Computed values

cubic Rb3Bi (Fm-3m) | r2SCAN+rVV10 | Pugh's ductility index (B/G): 1.92 | longitudinal wave speed c_L: 2.20 km s⁻¹ | shear sound velocity: 1.22 km s⁻¹ | average acoustic velocity: 1.36 km s⁻¹ | characteristic Debye temperature Θ: 114 K | amorphous limit of the lattice thermal conductivity: 0.21 W/m·K
Ca1 Sc1 Sn6 (P4/mmm) | r2SCAN (remark: metallic, and in good metals electrons carry most of the heat) | Pugh's ductility index (B/G): 2.63 | longitudinal wave speed c_L: 3.62 km s⁻¹ | shear sound velocity: 1.82 km s⁻¹ | average acoustic velocity: 2.04 km s⁻¹ | characteristic Debye temperature Θ: 206 K | amorphous limit of the lattice thermal conductivity: 0.47 W/m·K
Mg3Al8 (C2/m) | r2SCAN (remark: metallic, and in good metals electrons carry most of the heat) | Pugh's ductility index (B/G): 1.99 | longitudinal wave speed c_L: 6.96 km s⁻¹ | shear sound velocity: 3.81 km s⁻¹ | average acoustic velocity: 4.25 km s⁻¹ | characteristic Debye temperature Θ: 488 K | amorphous limit of the lattice thermal conductivity: 1.2 W/m·K
Mn1 Nb1 S8 Ta2 (Pmm2) | r2SCAN+rVV10 (remark: metallic, and in good metals electrons carry most of the heat) | Pugh's ductility index (B/G): 1.83 | longitudinal wave speed c_L: 3.95 km s⁻¹ | shear sound velocity: 2.22 km s⁻¹ | average acoustic velocity: 2.47 km s⁻¹ | characteristic Debye temperature Θ: 275 K | amorphous limit of the lattice thermal conductivity: 0.65 W/m·K